First-principles data

* gallium zinc oxide (amorphous, 2 Ga per 1 Zn), O atom (neighbours Ga at 1.82 Å (which has 4 O), Ga at 1.92 Å (5 O), Ga at 1.94 Å (4 O); 2.7 Å from the defect) at an O vacancy (charge 0; the missing O was bonded to 2 Ga and 1 Zn; nearest metals Zn at 1.5 Å, Ga at 1.6 Å, Ga at 1.8 Å, Ga at 3.1 Å and Ga at 3.3 Å): r2SCAN ΔSCF (remark: not checked against measurements; a learned potential made the glass) O 1s BE shift vs. mean O BE of the defect-free film -0.07 eV
* Al2O3 on Si(001), O atom (bonded to 3 Al at 1.77 to 1.94 Å; 5.1 Å from the defect's centre; 2.7 Å into the amorphous Al2O3 from the interface) at an O vacancy (charge 0; 4.3 Å into the amorphous Al2O3 from the interface) in a stack: r2SCAN ΔSCF on HSE06 geometries (remark: atoms' shifts narrowly missed their lab check; one small model of the interface) oxygen 1s binding energy minus its average over the interior of the amorphous Al$_2$O$_3$ lacking the defect -0.39 eV
* hexagonal lanthanum oxide, defect pair of the oxygen vacancy and a hafnium atom occupying a lanthanum lattice site, charge +3, on the O site with 4 La at 2.37 to 2.45 Å, atom: O with 1 Hf at 2.15 Å and 4 La at 2.64 to 2.83 Å, 2.2 Å from the defect: HSE06 ΔSCF on r2SCAN geometries (remark: such values missed their lab check) O 1s core-level shift relative to the same site in the perfect crystal 0.70 eV, O 1s core-level binding energy shift relative to the average over O sites in the perfect crystal 0.43 eV
* monoclinic HfO2 in P21/c, Y on Hf's site next to interstitial Cu, charge -2, atom: O with 1 Cu at 2.00 Å, 2 Hf at 2.07 to 2.12 Å and 1 Y at 2.31 Å, 2.0 Å from the defect: PBEsol ΔSCF on r2SCAN geometries (remark: such values missed their lab check) O 1s core-level shift relative to the same site in the perfect crystal -0.75 eV, O 1s core-level binding energy shift relative to the average over O sites in the perfect crystal -0.99 eV
* Ga$_2$O$_3$ in the amorphous state, O atom (neighbours Ga at 1.83 Å (which has 4 O), Ga at 1.94 Å (5 O), Ga at 2.09 Å (5 O); 1.63 Å from the defect) at an O vacancy (charge +2; the missing O was bonded to 3 Ga; nearest metals Ga at 1.9 Å, Ga at 1.9 Å, Ga at 2.0 Å, Ga at 3.1 Å and Ga at 3.2 Å): r2SCAN ΔSCF (remark: not checked against measurements; a learned potential made the glass; without the cell's charged background, about 0.2 eV higher per unit of positive charge) O 1s BE shift vs. mean O BE of the defect-free film 0.43 eV
* gallium zinc oxide (amorphous, 1 Ga per 1 Zn), O atom (neighbours Ga at 1.81 Å (which has 4 O), Ga at 1.81 Å (4 O), Zn at 2.07 Å (4 O); 3.29 Å from the defect) at an O vacancy (charge +2; the missing O was bonded to 2 Ga and 1 Zn; nearest metals Ga at 1.6 Å, Ga at 2.0 Å, Zn at 2.0 Å, Zn at 3.0 Å and Zn at 3.4 Å): LAK ΔSCF on r2SCAN geometries (remark: not checked against measurements; a learned potential made the glass; includes a lasting rearrangement of the glass; without the cell's charged background, about 0.2 eV higher per unit of positive charge) O 1s BE shift vs. mean O BE of the defect-free film -0.23 eV
* a-SiO$_2$/a-InGaZnO$_4$ stack (model 2), O atom (bonded to 1 Ga at 1.93 Å, 1 Zn at 2.07 Å and 2 In at 2.14 to 2.31 Å; 3.2 Å from the defect's centre; 3.2 Å into the amorphous InGaZnO4 from the interface) at an O vacancy with added Cl (charge +1; 6.4 Å into the amorphous InGaZnO4 from the interface) in a stack: HSE06 ΔSCF (remark: atoms' shifts narrowly missed their lab check; one small model of the interface; includes a wider rearrangement of the stack) ΔE$_B$(O 1s) relative to the same atom in the defect-free system 1.19 eV
* a-In–Ga–Zn–O with cation ratio In:Ga:Zn = 1:1:2, O atom (neighbours Ga at 1.85 Å (which has 4 O), Zn at 1.90 Å (4 O), Ga at 1.93 Å (3 O); 3.07 Å from the defect) at an O vacancy (charge 0; the missing O was bonded to 1 Ga and 2 Zn; nearest metals Zn at 1.6 Å, Ga at 1.6 Å, Zn at 2.1 Å, Zn at 3.3 Å and Ga at 3.3 Å): r2SCAN ΔSCF (remark: not checked against measurements; a learned potential made the glass; includes a lasting rearrangement of the glass) O 1s BE shift vs. mean O BE of the defect-free film -0.02 eV
* indium gallium oxide (amorphous, 1 In per 5 Ga), O atom (neighbours Ga at 1.88 Å (which has 5 O), Ga at 1.92 Å (5 O), Ga at 1.92 Å (5 O)), defect-free quenched configuration #7: r2SCAN ΔSCF (remark: not checked against measurements; a learned potential made the glass) O 1s BE shift vs. mean O BE of the defect-free film -0.35 eV
* a-In–Ga–Zn–O with cation ratio In:Ga:Zn = 5:1:6, O atom (neighbours Zn at 1.93 Å (which has 4 O), Zn at 2.10 Å (4 O), In at 2.13 Å (5 O), In at 2.42 Å (4 O); 3.05 Å from the defect) at an O vacancy with one H 2.5 Å away (charge -1; as H on metal; the missing O was bonded to 2 In and 2 Zn; the metals nearest to the vacant site are In at 1.6 Å, In at 1.9 Å, In at 2.5 Å, Zn at 2.5 Å and Zn at 2.8 Å): r2SCAN ΔSCF (remark: not checked against measurements; a learned potential made the glass; it may ionize in a larger cell; metals trap two of the electrons, and in HSE06 such forms are almost never as stable as charge +1; includes a lasting rearrangement of the glass; without the cell's charged background, about 0.2 eV higher per unit of positive charge) O 1s BE shift vs. mean O BE of the defect-free film -0.50 eV
* indium zinc oxide (amorphous, 1 In per 2 Zn), O atom (neighbours Zn at 1.96 Å (which has 4 O), In at 2.15 Å (5 O), In at 2.15 Å (4 O), Zn at 2.21 Å (5 O); 2.2 Å from the defect) at an O vacancy (charge +2; the missing O was bonded to 1 In and 3 Zn; nearest metals Zn at 2.0 Å, Zn at 2.1 Å, Zn at 2.5 Å, In at 2.8 Å and In at 2.9 Å): r2SCAN ΔSCF (remark: not checked against measurements; a learned potential made the glass; includes a lasting rearrangement of the glass; without the cell's charged background, about 0.2 eV higher per unit of positive charge) O 1s BE shift vs. mean O BE of the defect-free film 0.41 eV
* gallium zinc oxide (amorphous, 1 Ga per 2 Zn), O atom (neighbours Ga at 1.96 Å (which has 4 O), Zn at 2.02 Å (4 O), Ga at 2.07 Å (4 O), Zn at 2.10 Å (4 O); 2.48 Å from the defect) at an O vacancy (charge +2; the missing O was bonded to 1 Ga and 3 Zn; nearest metals Ga at 2.1 Å, Zn at 2.3 Å, Zn at 2.4 Å, Zn at 2.5 Å and Zn at 3.2 Å): r2SCAN ΔSCF (remark: not checked against measurements; a learned potential made the glass; without the cell's charged background, about 0.2 eV higher per unit of positive charge) O 1s BE shift vs. mean O BE of the defect-free film 0.89 eV
* amorphous Al2O3 on amorphous InGaZn4O7, O atom (bonded to 2 Al at 1.77 to 1.90 Å and 1 Ga at 1.86 Å; 0.4 Å into the amorphous Al2O3 from the interface) in a stack: HSE06 ΔSCF (remark: atoms' shifts narrowly missed their lab check; one small model of the interface) O 1s XPS peak shift towards higher binding energy from the average position inside the amorphous Al$_2$O$_3$ 0.75 eV
* HfO$_2$/SiO$_2$/Si(110), O atom (bonded to 1 Si at 1.64 Å and 2 Hf at 2.14 to 2.20 Å; 2.4 Å from the defect's centre; 0.6 Å into the amorphous SiO2 from the SiO2/HfO2 interface nearest the channel's upper face) at an O vacancy (charge 0; 1.5 Å into the amorphous HfO2 from the SiO2/HfO2 interface nearest the channel's upper face) in a stack: r2SCAN ΔSCF on HSE06 geometries (remark: atoms' shifts narrowly missed their lab check; one small model of the interface) ΔE$_B$(O 1s) relative to the same atom in the defect-free system 0.30 eV
* a-In–Ga–Zn–O with cation ratio In:Ga:Zn = 2:1:2, O atom (of a hydroxyl; neighbours Zn at 1.95 Å (which has 4 O), Zn at 1.99 Å (4 O), Zn at 2.10 Å (4 O); H at 1.023 and 2.28 Å; 1.02 Å from the defect) at two interstitial H from a split H2 (charge 0; as one H on metal and a hydroxyl; the metals nearest to either H are In at 1.9 Å, Zn at 2.4 Å, Zn at 2.4 Å, Zn at 2.5 Å and Zn at 2.5 Å): LAK ΔSCF on r2SCAN geometries (remark: a learned potential made the glass) O 1s BE shift vs. mean O BE of the defect-free film 1.44 eV
* HfZrO$_4$ (HZO) in Pc, defect pair of the hafnium vacancy and a tantalum atom occupying a hafnium lattice site, polar orthorhombic phase, Hf and Zr in alternate (001) planes, charge -3, atom: O with 2 Zr at 2.05 to 2.10 Å and 1 Hf at 2.12 Å, 2.3 Å from the defect: r2SCAN ΔSCF (remark: such values missed their lab check) O 1s core-level shift relative to the same site in the perfect crystal -1.20 eV, O 1s core-level binding energy shift relative to the average over O sites in the perfect crystal -0.98 eV, O 1s initial-state CLS vs. the equivalent site in defect-free bulk -1.08 eV, final-state contribution to the O 1s core-level shift relative to the same site in the perfect crystal -0.12 eV